Computed values

| Compound | System | Functional | Remark | Trap energy ET − EV for the +2/+1 transition, referenced to the Si valence band [eV] |
|---|---|---|---|---|
| a Si vacancy near the interface of SiO2 on Si(001) under 1.5% biaxial tension | 7.6 Å into the Si from interface 1, at a site bonded to 4 Si | HISS | one site in one model; one charge is only metastable; the same calculation in HSE06 missed its lab check | -0.25 |